First-principles data

Task: estimate the PBEsol on rescaled r2SCAN geometries result for I migration by the interstitial mechanism in TiSi2 [Cmcm] (at rest I takes a site of Si and pushes that atom out) (remark: not checked against measurements; the lowest interstitial has a host atom off its site, which may take a high barrier to reach; the small cell strains the interstitial, raising its energy; the small cell strains the saddle, raising its energy; a lower path may have been missed; reaching this path from the most stable site may cost more).
Answer: diffusion barrier in the (010) plane without zero-point correction 2.34 eV and ZPE-corrected (010) in-plane migration barrier (ZPE from r2SCAN) 2.33 eV